Q: What does ωB97X-D3(BJ) give for the gas-phase protolysis SiBrI3 + HI → SiI4 + HBr?
A: The ΔS_rxn at 298 K and 1 bar is -13.4 J/(mol K) and the ZPE correction to ΔH_rxn is 1.2 kJ/mol.